First-principles data

| compound | symmetry | case | method | heat of formation [eV/atom] |
|---|---|---|---|---|
| NiPdGe2 | Pmn21 | 2 + 2 superlattice | PBEsol | -0.38 |
| Hf6AlSn | Pm-3 | - | PBEsol | -0.21 |